{"formula": "Cs3Au2I", "sg": "Immm", "case": "-1% uniaxial strain along [001]", "xc": "HSE06", "unit-cell parameter a [Å]": 5.390, "b lattice parameter [Å]": 7.622, "length of lattice vector c [Å]": 15.95, "calculated density [g/cc]": 4.662, "mean NN distance [Å]": 3.744, "shortest center-to-vertex distance in the Cs coordination polyhedron [Å]": 3.721}
{"formula": "InGa3P3Sb", "sg": "P3m1", "xc": "r2SCAN", "unit-cell parameter a [Å]": 4.046, "length of lattice vector c [Å]": 13.37, "calculated density [g/cc]": 4.720, "mean NN distance [Å]": 2.428, "shortest center-to-vertex distance in the In coordination polyhedron [Å]": 2.516, "longest In bond length in the first coordination shell [Å]": 2.561}
{"formula": "BaCa₂Br₆", "sg": "P3̄1m", "xc": "HSE06", "unit-cell parameter a [Å]": 7.473, "length of lattice vector c [Å]": 6.970, "calculated density [g/cc]": 3.433, "mean NN distance [Å]": 2.944, "shortest center-to-vertex distance in the Br coordination polyhedron [Å]": 2.905, "longest Br bond length in the first coordination shell [Å]": 3.253}
{"formula": "LaLuNb₂O₈", "sg": "Cm", "case": "+1% biaxial strain in the (001) plane", "xc": "r2SCAN", "unit-cell parameter a [Å]": 15.08, "b lattice parameter [Å]": 3.929, "length of lattice vector c [Å]": 5.481, "calculated density [g/cc]": 6.423, "mean NN distance [Å]": 1.998, "shortest center-to-vertex distance in the O coordination polyhedron [Å]": 1.819}
{"formula": "TaPd₂", "sg": "Cmcm", "case": "+1.6% biaxial strain in the (001) plane", "xc": "PBEsol", "unit-cell parameter a [Å]": 8.492, "b lattice parameter [Å]": 4.806, "length of lattice vector c [Å]": 4.622, "calculated density [g/cc]": 13.86, "mean NN distance [Å]": 2.704, "shortest center-to-vertex distance in the Ta coordination polyhedron [Å]": 2.704}
{"formula": "Mo₅CuAl₂", "sg": "P4̄m2", "xc": "r2SCAN", "unit-cell parameter a [Å]": 4.876, "length of lattice vector c [Å]": 5.022, "calculated density [g/cc]": 8.305, "mean NN distance [Å]": 2.511}
{"formula": "Ca2Co2BSi", "sg": "Immm", "case": "-2% biaxial strain in the (100) plane", "xc": "r2SCAN", "unit-cell parameter a [Å]": 3.964, "b lattice parameter [Å]": 5.896, "length of lattice vector c [Å]": 8.873, "calculated density [g/cc]": 3.795, "mean NN distance [Å]": 2.155, "shortest center-to-vertex distance in the B coordination polyhedron [Å]": 1.789}
{"formula": "Fe₂Al₃", "sg": "P3̄m1", "xc": "r2SCAN", "unit-cell parameter a [Å]": 4.132, "length of lattice vector c [Å]": 4.947, "calculated density [g/cc]": 4.372, "mean NN distance [Å]": 2.410}